First-principles data

Formula & Case & Method & Remark & Peak cross-section of the O K-edge absorption (1st of 4 peaks) [Mb] & Peak cross-section of the O K-edge absorption (2nd of 4 peaks) [Mb] & Peak cross-section of the O K-edge absorption (3rd of 4 peaks) [Mb] & Peak cross-section of the O K-edge absorption (4th of 4 peaks) [Mb] \\
\hline
amorphous form of InGaZnO4 & O atom (neighbours Ga at 1.85 Å (which has 4 O), Ga at 1.86 Å (4 O), In at 2.13 Å (4 O); 2.95 Å from the defect) at an O vacancy (charge 0; the missing O was bonded to 3 In and 1 Ga; nearest metals In at 1.5 Å, In at 2.1 Å, Ga at 2.5 Å, In at 2.8 Å and Ga at 3.5 Å), spectral broadening 1 eV, measured ZnO peak used as the energy calibration standard & r2SCAN with a full core hole & not checked against measurements; a learned potential made the glass & 1.11 & 0.99 & 0.55 & 0.40 \\